Computed values

Hf5Te4 (hafnium telluride) [I4/m], (101) surface, 10.5-Å-thick slab; SOGGA; density of states within about 0.2 eV of the Fermi level 0.691 states/eV per atom
intermetallic CaMg5Ga2(010) surface [Immm], 12.6-Å-thick slab; DFT-HSE06 (remark: doubtful); density of states within about 0.2 eV of the Fermi level 0.344 states/eV per atom
intermetallic Ni2AuSn2 [P3m1]; DFT-PBEsol; density of states within about 0.2 eV of the Fermi level 0.404 states/eV per atom; shear modulus (Hill average) 42.69 GPa; Young's modulus (Hill average) 115.8 GPa; elastic constant C11 192.4 GPa; elastic constant C12 120.3 GPa; elastic constant C13 87.64 GPa
intermetallic Ga5Al7(100) surface [C2/m], 19.7-Å-thick slab; DFT-HSE06 (remark: doubtful); density of states within about 0.2 eV of the Fermi level 0.337 states/eV per atom